Simulation summary

| compound | symmetry | system | functional | remark | energy of formation [eV/atom] |
|---|---|---|---|---|---|
| Sn₂LuLa₂ | Immm | - | OFR2 | doubtful: it includes the strain energy of another functional's geometry | -0.74 |
| Pt₂SSeTe₂ | R3m | - | DFT-HSE06 | doubtful: it includes the strain energy of another functional's geometry | -0.06 |
| TaZr4W5 | P4/mmm | - | DFT (LDA) | doubtful: it includes the strain energy of another functional's geometry | 0.17 |
| Ir₂CoMoV₂Si₃ | Amm2 | - | r²SCAN-L | doubtful: it includes the strain energy of another functional's geometry | -0.51 |
| Hf₂CuYN₄ | Cmcm | - | WC | - | -1.70 |
| AlZrHf₅As₂ | Amm2 | - | OFR2 | doubtful: it includes the strain energy of another functional's geometry | -0.66 |
| Al₂Ga₂BAs₅ | P1 | P1 atomic arrangement with 63% mixed pairs | DFT-r2SCAN | - | -0.36 |
| ZrHf₃P₄ | P3m1 | - | DFT (LDA) | doubtful: it includes the strain energy of another functional's geometry | -1.42 |
| Tl₂PdF₅ | P4/mmm | - | DFT-r2SCAN | - | -1.77 |
| CaCu | Pm-3m | - | PET-OMAD-S (machine-learned potential) | - | 0.00 |
| HfZrSiGe | Pmmm | - | DFT-r2SCAN | - | -0.53 |
| Al₂In₆Sb₃As₅ | R3m | - | AM05 | doubtful: it includes the strain energy of another functional's geometry | -0.17 |
| Sn₂Zr₃S₃Se₇ | P3m1 | - | DFT (LDA) | doubtful: it includes the strain energy of another functional's geometry | -1.09 |
| NbTiLaO₆ | P-31c | - | DFT-r2SCAN | - | -3.38 |
| CrS2 | P-3m1 | - | r²SCAN+rVV10 | doubtful: it includes the strain energy of another functional's geometry | -0.81 |
| FeMnCeGe₂ | I-4m2 | - | DFT-r2SCAN | doubtful | -0.48 |
| PtNiRh₆ | Cmmm | - | DFT (LDA) | doubtful: it includes the strain energy of another functional's geometry | 0.03 |
| MgZrPt | P-62m | - | SevenNet-l3i5 (machine-learned potential) | - | -0.79 |
| Pt₂TiS₂Se₄ | P3m1 | - | HSE06+D3(BJ) | doubtful: it includes the strain energy of another functional's geometry | -0.75 |
| Co₂W₄Nb₅Ta | I4mm | - | DFT-PBEsol | - | -0.03 |
| SrSiTaVO₈ | P3 | - | DFT-PBEsol | - | -2.74 |
| Al₂NiCu₂B₂ | Cmmm | - | SevenNet-l3i5 (machine-learned potential) | - | -0.13 |
| Mn₂ScP₂ | I4/mmm | - | optB88-vdW | doubtful: it includes the strain energy of another functional's geometry | -0.88 |
| Ag₂CdMgCs₂S₄ | C222 | - | DFT-HSE06 | - | -0.96 |
| CdBAsO₅ | P3₁21 | - | DFT-PBEsol | - | -1.63 |
| Ag2SnSbSe4 | P2/m | - | r²SCAN+rVV10 | doubtful: it includes the strain energy of another functional's geometry | -0.29 |
| Zr₃W₂C₅ | R-3m | - | TM | doubtful: it includes the strain energy of another functional's geometry | -0.52 |
| InAlHgSe₂Te₂ | C2 | - | MS0 | doubtful: it includes the strain energy of another functional's geometry | -0.51 |
| AlInPAs | P3m1 | - | SevenNet-l3i5 (machine-learned potential) | - | -0.38 |
| NbTiC | R3m | - | DFT-r2SCAN | - | -0.66 |
| TlBiF₆ | R-3 | - | DFT-r2SCAN | - | -2.25 |
| NaCuI6 | P-1 | - | DFT-PBEsol | - | -0.54 |